DFT results

Calculations on a Mg–Be defect pair (Mg_Si–Be_Si) in 4H-SiC (4H polytype, charge -1, spin 1/2, on the hexagonal site of Si and the hexagonal site of Si, about C1 symmetry, nucleus: Si with 4 C at 1.84 to 1.91 Å, 1.87 Å from the atom with the most spin) with HSE06 (remark: may be spin-contaminated; the isotropic part lacks core polarization) yield an isotropic ²⁹Si hyperfine coupling a of 32.1 MHz and an axial ²⁹Si hyperfine coupling b (A∥ = a + 2b) of -2.18 MHz.